Simulation summary

pyroxene-type BiGaO3; HSE; theoretical VBM–CBM gap: 3.1 eV